MnBi$_{2}$P$_{2}$I$_{2}$ in R$\bar{3}$m, sheet, 1 monolayer by rev-vdW-DF2 → net magnetization 0.71 μ_B/atom
SnSSe in Cm, sheet, 2 monolayers by PBE+D3(BJ) (remark: doubtful) → electron effective mass 0.34 mₑ